First-principles data

Q: What does r²SCAN+rVV10 give for a full inhibitor layer of butanethiol (bound by BuSH + OH* → C4H9S* + H2O) on amorphous InGaZnO4 with 6.9 OH/nm² (A = 1.16 nm², θ = 5.2 molecules nm⁻²) (remark: one patch of a glass that a learned potential made; the slab has a lower form)?
A: The mean surface-adsorbate S-Ga bond length is 2.20 angstrom, the mean surface-adsorbate S-In bond length is 2.65 angstrom, the mean surface-adsorbate S-Zn bond length is 2.26 angstrom, the mean charge of a molecule's largest adsorbed fragment from Bader analysis is -0.42 e and the change in the cell's dipole moment from the uninhibited surface (positive if its positive end points outward) is 0.04 e Å.

Q: What does HSE06 give for the point defect V_{Ga} in GaAs (gallium(III) arsenide) (charge -2, spin 1/2, about C3v symmetry, nucleus: As with 3 Ga at 2.45 to 2.46 Å, with the most spin) (remark: sensitive to the k-mesh; rough, as it's sensitive to the k-mesh)?
A: The ⁷⁵As NQCC is 100 MHz and the η_Q is 0.00.